DFT results

With r²SCAN, we obtain for barium copper oxide (BaCu2O4) (#12) a density of 4.96 g/cm³ and a cohesive energy of 4.43 eV/atom.
With r²SCAN, we obtain for niobium carbide (Nb5C4) (#87) a net moment of 0.00 μB per atom.
With r2SCAN+U, we obtain for aluminum tantalum molybdenum oxide (Al3TaMo4O20) (#2) a net moment of 0.00 μB per atom.
With r²SCAN, we obtain for TiTaNbMo2Tc2 (#160) a mean energy of a set of vacancies of 3.53 eV.
With the study of a defect (r2SCAN, against HSE06's band edges, with one trapped carrier's self-interaction removed), we obtain for Na at the Sr position in double perovskite strontium aluminum tantalate a defect's formation energy in mid-gap, under the growth that favours it of -0.40 eV.
Calculations on ordered Zr3Si2Se0.25S0.75 (#2) with LDA yield a density of 6.04 g/cm³, an energy above competing phases of 45 meV/atom and a states at Fermi level of 0.29 per eV per atom.
With r2SCAN+rVV10, we obtain for LuIn3Se6 (R3) (no spin) a volume of 25.9 Å³ per atom.
With r²SCAN, we obtain for a neutral S monovacancy in tin molybdenum sulfide (SnMo6S8) (#148) a change of the net moment by a vacancy of 0.00 μB.
With r²SCAN, we obtain for intermetallic Ca5Ag2Bi (#140) a density of 4.26 g/cm³, an energy above competing phases of 25 meV/atom, a cohesive energy of 2.80 eV/atom and a states at Fermi level of 0.50 per eV per atom.
With r²SCAN, we obtain for Zr28Ti8In8Pb5SnC20Bi6Te (#8) an energy of formation of -0.75 eV per atom.
With r2SCAN+U, we obtain for manganese titanium oxide (MnTi3O8) (#65) a largest atomic moment of 2.60 μB, a magnetisation of 0.00 T and a lead of parallel spins over the best other order of -5 meV per magnetic atom.
Calculations on a (110) slab of zinc-blende beryllium polonide (#216) with r2SCAN+rVV10 yield a semilocal electron affinity of 2.97 eV and a semilocal ionisation energy of 4.85 eV.